When Hf2TiMoN4 (P4mm) is calculated with PET-OMAD-S (machine-learned potential), the lowest zone-center optical phonon frequency (negative if imaginary) is -56.24 cm^-1.
We ran rev-vdW-DF2 on HfSSe (P3m1) and found that its lowest zone-center optical phonon frequency (negative if imaginary) is 99.36 cm^-1.
We ran PET-OMat-S (machine-learned potential) on Mn2Fe2PtNi3 (Amm2) and found that its lowest zone-center optical phonon frequency (negative if imaginary) is 106.2 cm^-1.
When Nb2Si2CGe3 (Amm2) is calculated with PET-OMat-S (machine-learned potential), the lowest zone-center optical phonon frequency (negative if imaginary) is -88.17 cm^-1.